Simulation summary

| compound | case | theory | remark | result |
|---|---|---|---|---|
| clean (1̄11) face of ZrO₂ in the monoclinic phase | C atom (in CHO2; bonded to H and 2 O) of reacted HCOOH (split into CHO2 (on Zr) and H (on O)), surface concentration Γ = 0.75 nm⁻² | r²SCAN ΔSCF on r²SCAN+rVV10 geometries | its lab check passed, but had no case like this; other products may be lower; less sure, as electrons probably drifted into a level that the hole pulls down | core-level C 1s binding energy (from the vacuum level of the adsorbate-free surface, calibrated to one measured line) 293.95 eV |
| monoclinic (P21/c) ZrO₂ where La occupies 12.5% of the cation sites and F occupies 6.25% of the anion sites | zero pressure, one Zr₂₈La₄O₆₀F₄ SQS | PBEsol | not checked against measurements | shortest edge of the pseudocubic cell 5.238 Å; middle edge of the pseudocubic cell 5.239 Å; longest edge of the pseudocubic cell 5.390 Å |